Computed values

PBEsol ΔSCF on r²SCAN+rVV10 geometries run on bare β-Si3N4(0001), Sn atom (bonded to 4 N, and to N of the surface) of intact adsorbed Sn(NMe2)4, coverage 0.67 per nm² (remark: its lab check passed, but had no case like this; the surface is metastable, as it has a lower form; its calibration, in a metal, may not carry over; less sure, as electrons probably drifted into a level that the hole pulls down) finished: Sn 3d5/2 core ionization energy (relative to the vacuum level of the surface with no adsorbate, calibrated using one experimental peak) = 492.45 eV